Calculated properties

With HSE06, we obtain for the (110) Pd5Al6 surface (space group C2/m) (thickness t = 11.0 Å) a work function of 4.23 eV.
Calculations on a (110) film of LaSb (about 15 Å thick, with Lu for the outermost La) with PBEsol yield a work function of 4.09 eV.
Calculations on the (010) antipolar orthorhombic zirconia surface (thickness t = 10.0 Å) with HISS yield an electron affinity (EA) of 2.90 eV. As measured, ZrO2 (phase not stated) has an electron affinity of 2.5 eV.
With HSE12s, we obtain for the (110) MgTiAu4 surface (space group P4/mmm) (thickness t = 4.8 Å) a density of states N(E) averaged over approximately E_F ± 0.2 eV of 0.707 states/eV per atom.